Calculated properties

According to r²SCAN+rVV10 with PBEsol's Born charges and ε∞, anatase-type TiO2 containing 1 interstitial H and 1 O-site N for every 16 formula units (lowest arrangement found, stress-free, space group Pm, the ideal anatase cell's axes a ≤ b, single domain at 0 K and fixed strain) (remark: this method missed its lab check) has a relative permittivity εr in the b direction from the D–E chord between ±1 MV/cm of 58.5, a P_ind along b at 1 MV/cm of 5.09 μC cm⁻² and an energy-storage density W at E = 1 MV/cm (E ∥ b) of 2.53 J/cm³.
At the r²SCAN+rVV10 with PBEsol's Born charges and ε∞ level, rutile-phase TiO2 with 6 substitutional Hf on the Ti sublattice per 8-formula-unit supercell (single quasi-random configuration, monoclinic Cm, ideal rutile axes a ≤ b, monodomain at 0 K, cell clamped at its zero-stress dimensions) (remark: this method missed its lab check; the cell is polar, so this may be a frozen ferroelectric's response; undoped rutile TiO2 comes out much too soft) shows an εr along c between E = −1 and +1 MV/cm of 36.4, an induced dipole moment per unit volume at 1 MV/cm along +c or −c, whichever is dielectrically stiffer of 3.13 μC cm⁻², a capacitive energy density on charging to 1 MV/cm along +c or −c, whichever is dielectrically stiffer of 1.56 J/cm³, an induced dipole moment per unit volume at 1 MV/cm along +c or −c, whichever is dielectrically softer of 3.14 μC cm⁻² and a Wst at 1 MV/cm (field along the softer of ±c) of 1.57 J/cm³.
According to DFT-LDA, the Ruddlesden-Popper phase Sr3Ti2O7 ((001) film biaxially strained by -0.5%, I4/mmm structure, indexed on the parent RP cell with a ≤ b, single domain, clamped at constant strain, 0 K) (remark: the same calculation in r2SCAN+rVV10 missed its lab check) has a large-signal out-of-plane permittivity over ±1 MV/cm of 28.3, a change in out-of-plane polarization from 0 to 1 MV/cm of 2.42 μC cm⁻² and a stored energy density at an out-of-plane field of 1 MV/cm of 1.21 J/cm³.
At the GGA-PBEsol level, rutile-type TiO2 with 4 substitutional In on the Ti sublattice and 2 vacancies on the O sublattice per 8-formula-unit cell (lowest arrangement found, stress-free, space group Imma, the ideal rutile cell's axes a ≤ b, single domain at 0 K and fixed strain) (remark: the same calculation in r2SCAN+rVV10 missed its lab check; the rutile cell is probably only metastable; undoped rutile TiO2 comes out much too soft) shows an εr along c between E = −1 and +1 MV/cm of 27.0, a Pc(Ec = 1 MV/cm) − Pc(0) for a field along c of 2.30 μC cm⁻² and an energy storage density at 1 MV/cm along c of 1.15 J/cm³.
According to GGA-PBEsol, BaSnO3 crystallized in a perovskite lattice ((110) film at +2% biaxial strain, space group Ibam, pseudocubic axes a ≤ b, single domain at 0 K and fixed strain) (remark: not checked against measurements; its symmetry isn't settled; the gap is narrow, which makes responses unsure) has a large-signal out-of-plane permittivity over ±1 MV/cm of 20.4, a change in out-of-plane polarization from 0 to 1 MV/cm of 1.72 μC cm⁻² and a stored energy density at an out-of-plane field of 1 MV/cm of 0.86 J/cm³.
According to r²SCAN+rVV10 with PBEsol's Born charges and ε∞, perovskite-type SrTiO3 in which hafnium replaces 1 of the titanium atoms in 4 formula units (film: (110), lattice clamped to: SrRuO3, space group: P1, axes: pseudocubic a ≤ b, single domain, 0 K, fixed strain) (remark: this method missed its lab check; for one orientation of the dopants; seems to include a switch that may be irreversible; the cell is polar, so this may be a frozen ferroelectric's response; omits the quantum motion that keeps real SrTiO3 non-polar) has a large-signal out-of-plane permittivity over ±1 MV/cm of 207, an induced OOP polarization at 1 MV/cm (dielectrically stiffer sense) of 17.57 μC cm⁻² and an out-of-plane energy storage density at 1 MV/cm (stiffer polarity) of 3.63 J/cm³.
At the r²SCAN+rVV10 with PBEsol's Born charges and ε∞ level, a SrTiO3–BaZrO3 perovskite superlattice with (001) orientation (2 and 2 cation planes in turn, stress-free, space group Pc, pseudocubic axes a ≤ b, single domain at 0 K and fixed strain) (remark: this method missed its lab check; the cell is polar, so this may be a frozen ferroelectric's response; omits the quantum motion that keeps real SrTiO3 non-polar) shows a dielectric constant κ normal to the layers, averaged over the field range ±1 MV/cm of 48.6, a polarization induced by 1 MV/cm (normal to the layers, in the stiffer sense) of 4.18 μC/cm², an energy density stored at 1 MV/cm (normal to the layers, in the stiffer sense) of 2.07 J/cm³, a polarization induced by 1 MV/cm (normal to the layers, in the softer sense) of 4.25 μC/cm² and an energy density stored at 1 MV/cm (normal to the layers, in the softer sense) of 2.11 J/cm³.
At the r²SCAN+rVV10 with PBEsol's Born charges and ε∞ level, Sc-substituted rutile TiO2 (8-f.u. supercell, 2 Sc_Ti, 1 oxygen vacancy) (coherent (101) epitaxy on MoO2, most stable of the configurations tested, P1, ideal rutile setting, single-domain state at 0 K, strain held fixed) (remark: this method missed its lab check; undoped rutile TiO2 comes out much too soft) shows a large-signal out-of-plane permittivity over ±1 MV/cm of 37.4, an induced OOP polarization at 1 MV/cm (dielectrically stiffer sense) of 3.21 μC cm⁻² and an out-of-plane energy storage density at 1 MV/cm (stiffer polarity) of 1.59 J/cm³.
At the DFT-LDA level, rs-MgO ((001) film, +2% epitaxial strain, I4/mmm phase, pseudocubic a ≤ b, monodomain, at constant strain and T = 0 K) (remark: not checked against measurements; r2SCAN+rVV10 misses the rise in permittivity seen in real (Be,Mg)O films) shows a large-signal out-of-plane permittivity over ±1 MV/cm of 8.05, a change in out-of-plane polarization from 0 to 1 MV/cm of 0.62 μC cm⁻² and a stored energy density at an out-of-plane field of 1 MV/cm of 0.31 J/cm³.
According to GGA-PBEsol, anatase TiO2 with 4 La for Ti and 2 O vacancies in 8 formula units (lowest arrangement found, stress-free, space group P21/c, the ideal anatase cell's axes a ≤ b, single domain at 0 K and fixed strain) (remark: the same calculation in r2SCAN+rVV10 missed its lab check; the anatase cell is probably only metastable; the anatase cell is partly reconstructed) has a relative permittivity εr in the b direction from the D–E chord between ±1 MV/cm of 15.1, a P_ind along b at 1 MV/cm of 1.25 μC cm⁻² and an energy-storage density W at E = 1 MV/cm (E ∥ b) of 0.63 J/cm³.
According to r²SCAN+rVV10 with PBEsol's Born charges and ε∞, Ga/V co-substituted rutile TiO2 (1 Ga and 1 V per 8 f.u., each replacing one Ti) (minimum-energy configuration among those tried, relaxed to σ = 0, SG P1, ideal rutile axes a ≤ b, one domain, 0 K, constant strain) (remark: this method missed its lab check; the cell is polar, so this may be a frozen ferroelectric's response; undoped rutile TiO2 comes out much too soft) has an εr along c between E = −1 and +1 MV/cm of 67.2, an induced dipole moment per unit volume at 1 MV/cm along +c or −c, whichever is dielectrically stiffer of 5.85 μC cm⁻², a capacitive energy density on charging to 1 MV/cm along +c or −c, whichever is dielectrically stiffer of 2.92 J/cm³, an induced dipole moment per unit volume at 1 MV/cm along +c or −c, whichever is dielectrically softer of 5.86 μC cm⁻² and a Wst at 1 MV/cm (field along the softer of ±c) of 2.94 J/cm³.
According to r²SCAN+rVV10 with PBEsol's Born charges and ε∞, Al-doped anatase TiO2 with 2 Al substituting for Ti and 1 oxygen vacancy per 24 formula units (lowest in energy of the arrangements tried, relaxed to σij = 0, P2/m space group, ideal anatase frame with a ≤ b, one domain, fixed-strain response at 0 K) (remark: this method missed its lab check) has a relative permittivity εr in the b direction from the D–E chord between ±1 MV/cm of 52.1, a P_ind along b at 1 MV/cm of 4.52 μC cm⁻² and an energy-storage density W at E = 1 MV/cm (E ∥ b) of 2.25 J/cm³.
At the r²SCAN+rVV10 with PBEsol's Born charges and ε∞ level, perovskite SrTiO3 with 1 Ge for Ti in 4 formula units (stress-free, space group P4/m, pseudocubic axes a ≤ b ≤ c, single domain at 0 K and fixed strain) (remark: this method missed its lab check; omits the quantum motion that keeps real SrTiO3 non-polar) shows a relative permittivity εr in the b direction from the D–E chord between ±1 MV/cm of 111, a P_ind along b at 1 MV/cm of 9.75 μC cm⁻² and an energy-storage density W at E = 1 MV/cm (E ∥ b) of 4.10 J/cm³.
According to DFT-LDA, perovskite-type SrTiO3 in which barium replaces 1 of the strontium atoms in 4 formula units ((001) film at +3% biaxial strain, space group Pm, pseudocubic axes a ≤ b, single domain at 0 K and fixed strain) (remark: the same calculation in r2SCAN+rVV10 missed its lab check; for one orientation of the dopants; the cell is polar, so this may be a frozen ferroelectric's response; omits the quantum motion that keeps real SrTiO3 non-polar) has a large-signal out-of-plane permittivity over ±1 MV/cm of 60.3, a change in out-of-plane polarization from 0 to 1 MV/cm of 5.25 μC cm⁻² and a stored energy density at an out-of-plane field of 1 MV/cm of 2.60 J/cm³.
At the r²SCAN+rVV10 with PBEsol's Born charges and ε∞ level, the anatase phase of TiO2 (film orientation: (101), biaxial strain: +1%, SG: C2/m, axes: ideal anatase cell, T: 0 K, single domain, constant strain) (remark: this method missed its lab check) shows a large-signal out-of-plane permittivity over ±1 MV/cm of 49.5, a change in out-of-plane polarization from 0 to 1 MV/cm of 4.29 μC cm⁻² and a stored energy density at an out-of-plane field of 1 MV/cm of 2.14 J/cm³.
According to DFT-LDA, perovskite-type SrTiO3 in which zirconium replaces 1 of the titanium atoms in 4 formula units ((111) film at 0% biaxial strain, space group P1, pseudocubic axes a ≤ b ≤ c, single domain at 0 K and fixed strain) (remark: the same calculation in r2SCAN+rVV10 missed its lab check; for one orientation of the dopants; seems to include a switch that may be irreversible; the cell is polar, so this may be a frozen ferroelectric's response; omits the quantum motion that keeps real SrTiO3 non-polar) has a large-signal out-of-plane permittivity over ±1 MV/cm of 145, an induced OOP polarization at 1 MV/cm (dielectrically stiffer sense) of 7.49 μC cm⁻² and an out-of-plane energy storage density at 1 MV/cm (stiffer polarity) of 3.42 J/cm³.
At the r²SCAN+rVV10 with PBEsol's Born charges and ε∞ level, perovskite SrHfO3 with 1 Mg_Hf and 2 Nb_Hf substitutions in 8 formula units (lowest arrangement found, stress-free, space group P-1, pseudocubic axes a ≤ b ≤ c, single domain at 0 K and fixed strain) (remark: not checked against measurements) shows an a-axis relative permittivity between −1 and +1 MV/cm of 37.1, a field-induced polarization along a at 1 MV/cm of 3.20 μC cm⁻² and a dielectric energy density under a field of 1 MV/cm applied along a of 1.59 J/cm³.
According to r²SCAN+rVV10 with PBEsol's Born charges and ε∞, anatase TiO2 co-doped with 2 In and 1 Mo on Ti sites per 8 formula units (minimum-energy configuration among those examined, no residual stress, sp. gr. P1, anatase parent-cell axes (a ≤ b), monodomain at constant strain and 0 K) (remark: this method missed its lab check; the cell is polar, so this may be a frozen ferroelectric's response) has a relative permittivity εr in the b direction from the D–E chord between ±1 MV/cm of 59.1, an induced dipole moment per unit volume along b at 1 MV/cm (dielectrically stiffer sense) of 5.10 μC cm⁻², an energy-storage density W at E = 1 MV/cm (E ∥ b, stiffer polarity) of 2.37 J/cm³, a P(1 MV/cm) − P(0) along the softer sense of b of 5.19 μC cm⁻² and an energy stored per unit volume in a 1 MV/cm field along the softer of the ±b directions of 2.43 J/cm³.
According to DFT-LDA, Ga/Mo co-substituted rutile TiO2 (2 Ga and 1 Mo per 8 f.u., each replacing one Ti) (most stable arrangement identified, unstressed, Imm2 (No. 44), ideal rutile frame with a ≤ b, mechanically clamped monodomain at 0 K) (remark: the same calculation in r2SCAN+rVV10 missed its lab check; the cell is polar, so this may be a frozen ferroelectric's response; undoped rutile TiO2 comes out much too soft) has a relative permittivity εr in the b direction from the D–E chord between ±1 MV/cm of 79.3, an induced dipole moment per unit volume along b at 1 MV/cm (dielectrically stiffer sense) of 6.82 μC cm⁻², an energy-storage density W at E = 1 MV/cm (E ∥ b, stiffer polarity) of 3.22 J/cm³, a P(1 MV/cm) − P(0) along the softer sense of b of 7.05 μC cm⁻² and an energy stored per unit volume in a 1 MV/cm field along the softer of the ±b directions of 3.37 J/cm³.
According to DFT-LDA, BaTiO3 crystallized in a perovskite lattice ((001) film clamped to the lattice of SrMoO3, space group Cm, pseudocubic axes a ≤ b, single domain at 0 K and fixed strain) (remark: the same calculation in r2SCAN+rVV10 missed its lab check; the cell is polar, so this may be a frozen ferroelectric's response) has a large-signal out-of-plane permittivity over ±1 MV/cm of 45.3, an induced OOP polarization at 1 MV/cm (dielectrically stiffer sense) of 3.50 μC cm⁻² and an out-of-plane energy storage density at 1 MV/cm (stiffer polarity) of 1.71 J/cm³.
At the GGA-PBEsol level, rs-MgO ((111) film clamped to the lattice of TiN, space group Fm-3m, pseudocubic axes a ≤ b ≤ c, single domain at 0 K and fixed strain) (remark: not checked against measurements; functionals give different space groups; r2SCAN+rVV10 misses the rise in permittivity seen in real (Be,Mg)O films) shows a large-signal out-of-plane permittivity over ±1 MV/cm of 10.0, a change in out-of-plane polarization from 0 to 1 MV/cm of 0.80 μC cm⁻² and a stored energy density at an out-of-plane field of 1 MV/cm of 0.40 J/cm³.
At the r²SCAN+rVV10 with PBEsol's Born charges and ε∞ level, Ga-substituted rutile TiO2 (16-f.u. supercell, 2 Ga_Ti, 1 oxygen vacancy) (most stable arrangement identified, unstressed, Cm (No. 8), ideal rutile frame with a ≤ b, mechanically clamped monodomain at 0 K) (remark: this method missed its lab check; functionals disagree on how polar it is; seems to include a switch that may be irreversible; the cell is polar, so this may be a frozen ferroelectric's response; undoped rutile TiO2 comes out much too soft) shows an εr along c between E = −1 and +1 MV/cm of 233, an induced dipole moment per unit volume at 1 MV/cm along +c or −c, whichever is dielectrically stiffer of 16.12 μC cm⁻², a capacitive energy density on charging to 1 MV/cm along +c or −c, whichever is dielectrically stiffer of 6.31 J/cm³, an induced dipole moment per unit volume at 1 MV/cm along +c or −c, whichever is dielectrically softer of 24.98 μC cm⁻² and a Wst at 1 MV/cm (field along the softer of ±c) of 8.15 J/cm³.
At the DFT-LDA level, LaAlO3 crystallized in a perovskite lattice ((110) film, +2% epitaxial strain, C2/c phase, pseudocubic a ≤ b, monodomain, at constant strain and T = 0 K) (remark: not checked against measurements) shows a large-signal out-of-plane permittivity over ±1 MV/cm of 25.6, a change in out-of-plane polarization from 0 to 1 MV/cm of 2.18 μC cm⁻² and a stored energy density at an out-of-plane field of 1 MV/cm of 1.09 J/cm³.
According to DFT-LDA, La-substituted rutile TiO2 (8-f.u. supercell, 2 La_Ti, 1 oxygen vacancy) (most stable ordering in the search, (110) layer under -2% equibiaxial strain, P1 phase, a ≤ b along the ideal rutile axes, evaluated for one domain at constant strain and 0 K) (remark: the same calculation in r2SCAN+rVV10 missed its lab check; the rutile cell is probably only metastable; the rutile cell is partly reconstructed; for one orientation of the dopants; undoped rutile TiO2 comes out much too soft) has a large-signal out-of-plane permittivity over ±1 MV/cm of 13.4, an induced OOP polarization at 1 MV/cm (dielectrically stiffer sense) of 1.09 μC cm⁻² and an out-of-plane energy storage density at 1 MV/cm (stiffer polarity) of 0.54 J/cm³.
According to r²SCAN+rVV10 with PBEsol's Born charges and ε∞, (Sc, Cl) co-doped rutile TiO2 with 1 Sc replacing Ti and 1 Cl replacing O in 8 formula units (most stable arrangement identified, unstressed, Cm (No. 8), ideal rutile frame with a ≤ b, mechanically clamped monodomain at 0 K) (remark: this method missed its lab check; seems to include a switch that may be irreversible; the cell is polar, so this may be a frozen ferroelectric's response; undoped rutile TiO2 comes out much too soft) has an a-axis relative permittivity between −1 and +1 MV/cm of 110, a change in a-axis polarization from 0 to 1 MV/cm for the field polarity with the smaller response of 6.68 μC cm⁻², a stored energy density ∫E dP from 0 to 1 MV/cm along a, in the stiffer sense of 3.04 J/cm³, a ΔPa at E = 1 MV/cm (softer polarity) of 12.61 μC cm⁻² and a capacitive energy density at an a-axis electric field of 1 MV/cm with the softer polarity of 3.07 J/cm³.
According to GGA-PBEsol, anatase-type TiO2 containing 1 interstitial H and 1 Ti-site Ga for every 16 formula units (minimum-energy configuration among those examined, no residual stress, sp. gr. P1, anatase parent-cell axes (a ≤ b), monodomain at constant strain and 0 K) (remark: the same calculation in r2SCAN+rVV10 missed its lab check) has a relative permittivity εr in the b direction from the D–E chord between ±1 MV/cm of 58.7, an induced dipole moment per unit volume along b at 1 MV/cm (dielectrically stiffer sense) of 5.07 μC cm⁻², an energy-storage density W at E = 1 MV/cm (E ∥ b, stiffer polarity) of 2.51 J/cm³, a P(1 MV/cm) − P(0) along the softer sense of b of 5.16 μC cm⁻² and an energy stored per unit volume in a 1 MV/cm field along the softer of the ±b directions of 2.57 J/cm³.
According to r²SCAN+rVV10 with PBEsol's Born charges and ε∞, a SrTiO3–LaAlO3 perovskite superlattice with (001) orientation (2 and 2 cation planes in turn, stress-free, space group P4bm, pseudocubic axes a ≤ b, single domain at 0 K and fixed strain) (remark: this method missed its lab check; omits the quantum motion that keeps real SrTiO3 non-polar) has a dielectric constant κ normal to the layers, averaged over the field range ±1 MV/cm of 30.4, a polarization induced by 1 MV/cm (normal to the layers, in the stiffer sense) of 2.58 μC/cm², an energy density stored at 1 MV/cm (normal to the layers, in the stiffer sense) of 1.28 J/cm³, a polarization induced by 1 MV/cm (normal to the layers, in the softer sense) of 2.63 μC/cm² and an energy density stored at 1 MV/cm (normal to the layers, in the softer sense) of 1.33 J/cm³.
According to GGA-PBEsol, a SrTiO3–CaZrO3 perovskite superlattice with (001) orientation (1 and 1 cation planes in turn, stress-free, space group Pc, pseudocubic axes a ≤ b, single domain at 0 K and fixed strain) (remark: the same calculation in r2SCAN+rVV10 missed its lab check; the cell is polar, so this may be a frozen ferroelectric's response; omits the quantum motion that keeps real SrTiO3 non-polar) has a dielectric constant κ normal to the layers, averaged over the field range ±1 MV/cm of 85.4, a polarization induced by 1 MV/cm (normal to the layers, in the stiffer sense) of 6.71 μC/cm², an energy density stored at 1 MV/cm (normal to the layers, in the stiffer sense) of 3.25 J/cm³, a polarization induced by 1 MV/cm (normal to the layers, in the softer sense) of 8.23 μC/cm² and an energy density stored at 1 MV/cm (normal to the layers, in the softer sense) of 4.27 J/cm³.
At the DFT-LDA level, a periodic (110) heterostructure of rutile-structured TiO2 and GeO2 (3 and 1 cation planes in turn, stress-free, space group Pmmm, the ideal rutile cell's axes a ≤ b, single domain at 0 K and fixed strain) (remark: the same calculation in r2SCAN+rVV10 missed its lab check; undoped rutile TiO2 comes out much too soft) shows a dielectric constant κ normal to the layers, averaged over the field range ±1 MV/cm of 47.1, an electric-field-induced polarisation along the stacking direction at 1 MV/cm of 4.08 μC cm⁻² and an energy stored per unit volume at 1 MV/cm along the layer normal of 2.04 J/cm³.
At the GGA-PBEsol level, rutile-type TiO2 ((100)-oriented film, in-plane lattice fixed to that of WO2, space group C2, axes as in undistorted rutile, single-domain state at 0 K, strain held fixed) (remark: the same calculation in r2SCAN+rVV10 missed its lab check; undoped rutile TiO2 comes out much too soft) shows a large-signal out-of-plane permittivity over ±1 MV/cm of 62.8, a change in out-of-plane polarization from 0 to 1 MV/cm of 5.47 μC cm⁻² and a stored energy density at an out-of-plane field of 1 MV/cm of 2.75 J/cm³.
According to GGA-PBEsol, rutile-type TiO2 ((101) film strained 50% of the way to the lattice of MoO2, space group P1, the ideal rutile cell's axes, single domain at 0 K and fixed strain) (remark: the same calculation in r2SCAN+rVV10 missed its lab check; seems to include a switch that may be irreversible; undoped rutile TiO2 comes out much too soft) has a large-signal out-of-plane permittivity over ±1 MV/cm of 430, an induced OOP polarization at 1 MV/cm (dielectrically stiffer sense) of 37.58 μC cm⁻² and an out-of-plane energy storage density at 1 MV/cm (stiffer polarity) of 16.53 J/cm³.
According to DFT-LDA, the Ruddlesden-Popper phase Sr2TiO4 ((001) film clamped to the lattice of SrRuO3, space group I4/mmm, the ideal Ruddlesden-Popper cell's axes a ≤ b, single domain at 0 K and fixed strain) (remark: the same calculation in r2SCAN+rVV10 missed its lab check) has a large-signal out-of-plane permittivity over ±1 MV/cm of 17.8, a change in out-of-plane polarization from 0 to 1 MV/cm of 1.49 μC cm⁻² and a stored energy density at an out-of-plane field of 1 MV/cm of 0.74 J/cm³.